Calculated properties

With SevenNet-l3i5 (machine-learned potential), we obtain for the (001) surface of FeCoNi₃ intermetallic (space group Cmcm) (film thickness 13.9 Å) a surface energy of 2.3 J/m2.
With HSE12s, we obtain for the (100) surface of tantalum aluminum silicide (Ta₄AlSi) (space group I422) (film thickness 6.2 Å) (remark: doubtful: it includes the strain energy of another functional's geometry) a surface energy of 3.4 J/m2.